Compound, Functional, Interface energy [J/m²]
Ti2AlC on InAlP2(001), r²SCAN, -0.250
interface between Rh₂Si and Si(111), r²SCAN, 0.288
interface between VSi₂ and CdTe(110), r²SCAN, 1.54
interface between PdCoO₂ and InP(100), r²SCAN, -1.77
interface between Au and CdTe(110), r²SCAN, 0.656
ZrSi2 on SiGe(110), r²SCAN, 1.15
interface between Mg and InAs(110), r²SCAN, -0.476
Cu on Ge(001), r²SCAN, 1.17
interface between TaGe₂ and Si(100), r²SCAN, 1.14
NbB2 on In2AsP(110), r²SCAN, 1.37
interface between NiAl and GaAs(110), r²SCAN, 1.34
"NiSi on Si(111), with segregated Sn", r²SCAN, 1.21
Pt on InAlAs2(110), r²SCAN, -0.953
interface between IrSi and GaSb(110), r²SCAN, 1.01
interface between Cr and GaAs(110), r²SCAN, 1.73
interface between NbSi₂ and SiGe(110), r²SCAN, 1.43
interface between NiSi and GaAs(100), r²SCAN, 1.46
interface between C₄₉-TiSi₂ and AlP(001), r²SCAN, 0.552
interface between SrSi and Si(111), r²SCAN, 0.494
V3Si on InAs(001), r²SCAN, 1.04
Y3Si5 on GaP(110), r²SCAN, 0.517
interface between Cr and Si(111), r²SCAN, 0.816
Mg on CdSe(10-10), r²SCAN, -1.39
interface between HfSi and SiGe(110), r²SCAN, 1.41